Within DFT-r2SCAN, Cl bound to the Si vacancy in zirconium disilicide in Cmcm (lowest in energy of the symmetry-distinct Si sites, Cl coordination: 10 Si + 4 Zr) is found to have a shortest Cl-Si distance of 2.82 Å, a shortest Cl-Zr distance of 2.82 Å and a distance of Cl from the nearest ideal Si site (a vacated one) of 0.03 Å.